Simulation summary

compound & case & theory & remark & net charge on the attacked B by Bader partitioning [e] & Bader charge q(N) of the leaving atom [e] \\
\hline
amorphous sp²-bonded BN & reaction B-N + HBr → B-Br + H-N of one molecule with one B-N bond, at one 1.46 Å bond picked as typical, with the attacked B bonded to 3 N, and the leaving N to 3 B at angles of 121° and 129° to the bond, before the molecule comes & r²SCAN+rVV10 & the glass is a bond-switching model & 2.26 & -2.27 \\